According to r²SCAN, tetragonal Ru₂GaAl in #123 has a number of 4d electrons per ruthenium atom in filled states of 7.5, an EF-referenced center of mass of the occupied Ru 4d partial DOS of -2.10 eV, a number of 4s electrons per gallium atom in filled states of 0.9, an EF-referenced center of mass of the occupied Ga 4s partial DOS of -7.47 eV, a number of 4p electrons per gallium atom in filled states of 2.0 and an EF-referenced center of mass of the occupied Ga 4p partial DOS of -3.92 eV.